surface reaction MoI4* + SiCl3* → MoI3* + SiCl3I* on an Mo/Si-terminated (110) slab of tetragonal MoSi2
functional: rev-vdW-DF2
Mo-I distance in the transition state (breaking bond): 3.68 Å
I-Si distance in the transition state (forming bond): 2.93 Å
magnitude of the transition state's imaginary frequency (rigid slab): 37 cm-1
net Bader charge on the adsorbate in the transition state: -1.27 e
zero-point correction to the forward barrier: -0.01 eV

a-In2O3, O atom (of a hydroxyl; neighbours In at 2.35 Å (which has 7 O), In at 2.43 Å (5 O), In at 2.46 Å (5 O); H at 0.969 Å; 0.97 Å from the defect) at interstitial H (charge -1; as a hydroxyl; nearest metals In at 2.6 Å, In at 2.7 Å, In at 2.8 Å, In at 2.8 Å and In at 2.9 Å)
functional: HSE06 on r2SCAN geometries
remark: such values missed their lab check; a learned potential made the glass; metals trap two of the electrons, and in HSE06 such forms are almost never as stable as charge +1; includes a lasting rearrangement of the glass
quadrupole coupling C_Q of ¹⁷O: -6.70 MHz
field-gradient asymmetry η: 0.28

bare (110) surface of RuAl, ordered monolayer of the phosphonic acid C8H19O3P (R-PO(OH)2 → RPO3H* + ½ H2, R = octyl)
functional: r2SCAN+rVV10 on rev-vdW-DF2 geometries
remark: this kind of calculation missed its lab check; r2SCAN+rVV10's magnetism here may be an artefact
packing density with the lowest energy per molecule (out of 3.19 and 3.99): 3.19 molecules/nm²

H2O adsorbed on Ir(111) already carrying 2.9 PF3 adsorbates per square nanometre, lateral cell area: 1.03 nm²
functional: rev-vdW-DF2
shortest bond from adsorbate O to surface Ir: 2.30 Å
O-H bond length within the adsorbate: 0.98 Å

Si3N4/Al0.25Ga0.75N system (polar Al0.25Ga0.75N orientations), Ga atom (bonded to 1 H at 1.86 Å and 4 N at 1.97 to 2.02 Å; bonded to the added H; 5.8 Å into the Al0.25Ga0.75N from the interface at the metal face (0001) of Al0.25Ga0.75N) at interstitial H (charge -1; 5.1 Å into the Al0.25Ga0.75N from the interface at the metal face (0001) of Al0.25Ga0.75N) in a stack
functional: PBEsol ΔSCF on HSE06 geometries
remark: atoms' shifts narrowly missed their lab check; one small model of the interface
core-level Ga 2p binding-energy shift (relative to the same atom without the defect): -0.69 eV
initial-state part of the Ga 2p shift (relative to the same atom without the defect): -0.68 eV
final-state (screening) part of the Ga 2p shift (relative to the same atom without the defect): -0.01 eV

transition state of the gas-phase reaction Hf(MeCp)2(CH3)2 + SiF(OH)(OSiH3)2 → Hf(OSiF(OSiH3)2)(MeCp)(CH3)2 + MeCpH, singlet path; second reactant: a molecular model of a silanol beside a fluoride; surface modeled: silica; MeCpH: 1-methylcyclopentadiene
functional: ωB97X-D3(BJ)
magnitude of the imaginary frequency: 1226 cm-1
total Hirshfeld charge on the first reactant's atoms: 0.10 e

HfO2/SiO2/Si0.75Ge0.25(001) (channel strained to Si), Ge atom (bonded to 3 Si at 2.40 to 2.48 Å; 2.0 Å from the defect's centre; 7.4 Å into the Si0.75Ge0.25 from the Si0.75Ge0.25/SiO2 interface at the channel's lower face) at a Si vacancy (charge -1; spin moment 1 μB; 7.3 Å into the Si0.75Ge0.25 from the Si0.75Ge0.25/SiO2 interface at the channel's upper face) in a stack
functional: HSE06 ΔSCF
remark: atoms' shifts narrowly missed their lab check; one small model of the interface; the alloy is an ordered stand-in; the mean of any spin-split line
core-level Ge 2p binding-energy shift (relative to the same atom without the defect): -0.95 eV

BN in F-43m, Ni on B's site, charge -1, spin 1, about Cs symmetry, nucleus: Ni with 4 N at 1.81 to 1.82 Å, part of the defect and with the most spin
functional: DD-PBE0 on HSE06 geometries
remark: transition-metal guests' couplings missed their lab check; much of the isotropic part may be the PAW potential's error; the orbital term is left out, and may be large
isotropic ⁶¹Ni hyperfine coupling a: 41.6 MHz

amorphous SiO2 with 4.1 OH per nm², band of the wag of CH2 bonded to C and Si (mixed with the rock of CH3 bonded to C; one mode per cell) at the reacting site before the step O-H* + O-Si(nPr)Cl2* → (O)2Si(nPr)Cl* + HCl (earlier: Si(nPr)Cl3 binds at O-H and loses Cl as HCl), 1.5 nm² cell
functional: r2SCAN+rVV10
remark: one small patch, and a learned potential made the glass
share of the named motion in the band: 61 %

Pb2ZrTiO6 in R3m, Co on Ti's site
functional: DD-RSH-CAM
remark: not converged with the cell's size; less sure for a partly filled d or f shell; this method missed its lab check
transition level above valence band (+4/+3): 0.38 eV
transition level below conduction band (+4/+3): 4.03 eV

substitutional tin on an nickel site in a-Ni50Ta50, site-averaged
functional: r2SCAN
remark: not checked against measurements; a learned potential made the glass; only 2 sites gave a value; sites were chosen for an easy hop of the host's atom
binding energy to a neighbouring Ni vacancy (positive if they attract): 0.33 eV

bare monoclinic HfO2(-111), one impact of a neutral 5 eV Cl atom, incident along the normal, on a line that passes 0.80 Å from O 1.2 Å below the top and 1.59 Å from Hf 1.2 Å below the top, slab at 0 K, depths below the host's highest atom, negative above it
functional: r2SCAN molecular dynamics
remark: the total energy wasn't well conserved; one trajectory, not a mean
kinetic energy of the projectile (at 83.7 fs): 1.48 eV
kinetic energy of the projectile (at 104.7 fs): 1.62 eV
kinetic energy of the projectile (at 146.4 fs): 1.59 eV
kinetic energy of the projectile (at 211.6 fs): 1.18 eV
kinetic energy of the projectile (at 322.6 fs): 0.01 eV
kinetic energy of the projectile (at 406.6 fs): 0.34 eV

aqueous [Au(CH3N5)(OH)2(H2O)]⁺, square planar, singlet, ligand bound by 1 ring N, protonated at ring N; ligand, in any protonation state: 5-aminotetrazolate
functional: ωB97M-V/SMD//B3LYP-D4 with no outer waters
intrinsic atomic orbital charge on Au: 1.47 e
intrinsic atomic orbital charge on the 5-aminotetrazolate ligand: 0.29 e
mean intrinsic atomic orbital charge per hydroxide ligand: -0.48 e
intrinsic atomic orbital charge on the water ligand: 0.20 e
intrinsic atomic orbital charge on the most positive H: 0.461 e

SiH2(OH)–GeH3 + H3O⁺(aq) (Si–Ge acid hydrolysis, SiGe cluster model), 3 extra explicit H2O, [etchant] = 1 M, direct route, no adduct
functional: ωB97M-V/C-PCM//B3LYP-D4
remark: this method missed its lab check; in ωB97M-V/SMD it lies below a neighboring minimum, so is no barrier from that side; probably too high, as the hydronium must stay beside the bond
Gibbs energy of the second transition state relative to the separated reactants (2 H transfers, 25 °C): 121.9 kJ/mol

amorphous oxide of In and Zn in the atomic ratio 1:3, Zn atom (bonded to 4 O; 3.98 Å from the defect) at interstitial H (charge +1; as a hydroxyl; nearest metals Zn at 2.3 Å, Zn at 2.4 Å, In at 2.6 Å, In at 2.8 Å and In at 2.9 Å)
functional: LAK on r2SCAN geometries
remark: such values missed their lab check; a learned potential made the glass
quadrupole coupling C_Q of ⁶⁷Zn: 24.4 MHz

gaseous As(OH)2, name: dihydroxoarsenic
functional: binary-encounter-Bethe (BEB) theory on G0W0 levels//ωB97X-D3(BJ)
remark: not checked against measurements
total electron-impact ionization cross section at 50 eV: 7.24 Å²
total electron-impact ionization cross section at 70 eV: 7.75 Å²
total electron-impact ionization cross section at 100 eV: 7.66 Å²
total electron-impact ionization cross section at 200 eV: 6.24 Å²
total electron-impact ionization cross section at 500 eV: 3.74 Å²
total electron-impact ionization cross section at 1000 eV: 2.29 Å²